Simulation summary

[r2SCAN] HgMgS2 (R-3m): hole effective mass mh* harmonically averaged over directions = 1.060 mₑ
[r2SCAN+D3(BJ)] HfMgSiO5 (Cc) (remark: doubtful): hole effective mass mh* harmonically averaged over directions = 4.102 mₑ
[WC] GaIrTiMg (F-43m): hole effective mass mh* harmonically averaged over directions = 0.712 mₑ
[BLYP+D3(BJ)] zinc silicon nitride (R3m): hole effective mass mh* harmonically averaged over directions = 0.658 mₑ
[GLLB-SC] rutile tin dioxide, at p = 10 GPa: hole effective mass mh* harmonically averaged over directions = 2.807 mₑ
[AM05] Mg7S2Se3Te2 (R3m): hole effective mass mh* harmonically averaged over directions = 0.498 mₑ
[r2SCAN] InBP2 (Pmc2_1) (remark: doubtful: the gap is so narrow that the bands may be inverted): hole effective mass mh* harmonically averaged over directions = 0.291 mₑ
[MS0] BSbO4 (F-43m) (remark: doubtful): hole effective mass mh* harmonically averaged over directions = 2.479 mₑ